Calculated properties

1. bare cubic TaN(100), distorted, surface Ta atom (bonded to 5 N, and to C of the adsorbate; 0.6 Å below the adsorbate-free surface's top heavy atom; one of 2 alike) beside intact adsorbed benzene, coverage 0.65 per nm²: r2SCAN ΔSCF on r2SCAN+rVV10 geometries (remark: its lab check passed, but had no case like this; the thin slab distorts; the surface is metastable, as it has a lower form; the slab is probably too thin, so it may be 0.4 eV off) EB(Ta 4f7/2) − EB(substrate Ta 4f7/2) -0.19 eV, Ta 4f7/2 XPS shift due to initial-state effects, measured from the substrate's own peak -0.28 eV, final-state contribution to the Ta 4f7/2 core-level shift relative to the substrate peak 0.09 eV